Formula & System & Theory & Remark & Result \\
\hline
amorphous ternary oxide containing gallium and zinc in a mole ratio of 5 to 1 & Ga atom (bonded to 6 O; to 5 O without the defect; 3.56 Å from the defect) at interstitial H (charge -1; as H on metal; nearest metals Ga at 1.5 Å, Ga at 2.0 Å, Ga at 3.2 Å, Zn at 3.3 Å and Ga at 3.6 Å) & LAK on r2SCAN geometries & such values missed their lab check; a learned potential made the glass; usually not the lowest form at this charge; includes a lasting rearrangement of the glass & gallium-71 quadrupolar coupling C_Q 18.9 MHz \\
the gas-phase dissociative ionization e⁻ + TiCl2(NEt2) → TiCl2 + NEt2⁺ (rearranged) + 2 e⁻ & - & ωB97M-V//ωB97X-D3(BJ) & not checked against measurements & thermochemical reaction threshold ΔE(0 K) 8.39 eV \\
amorphous SiO$_{2}$ with 4.1 OH per 100 Å² of surface & reaction [C11H19O2]* + RuO4 → [C11H19O2]O2RuO2* at a full inhibitor layer of 2,2,6,6-tetramethyl-3,5-heptanedione (enol) (bound by Hthd + OH* → C11H19O2* + H2O; 1.4 per nm²), supercell area 1.45 nm², p$_{gas}$ = 10 Pa & transition-state theory on optB88-vdW//r2SCAN+rVV10 & not checked against measurements; one patch of a glass that a learned potential made; the product can fall back, so it assumes a further step that takes 1 s; the reference layer relaxed to a lower form; the slab has a lower form; with estimated vibrations & log₁₀ of the net reaction rate per surface site (s⁻¹) at 150 °C, side reactions ignored -1.2; log₁₀ of the net reaction rate per surface site (s⁻¹) at 250 °C, side reactions ignored -3.1; log₁₀ of the net reaction rate per surface site (s⁻¹) at 350 °C, side reactions ignored -4.5 \\
am-InGaZnO$_{4}$ & O atom (neighbours Ga at 1.86 Å (which has 4 O), Zn at 2.07 Å (4 O), Ga at 2.18 Å (5 O), In at 2.27 Å (5 O); 2.53 Å from the defect) at an O vacancy (charge +1; the missing O was bonded to 1 In, 1 Ga and 1 Zn; nearest metals Ga at 1.8 Å, In at 2.1 Å, Zn at 2.7 Å, Zn at 3.0 Å and Ga at 3.4 Å) & LAK on r2SCAN geometries & a learned potential made the glass; this form is never the stable one in HSE06 & s-orbital spin population in the atom's PAW sphere 0.011 electrons; α minus β p-electron population in the atom's PAW sphere 0.069 electrons \\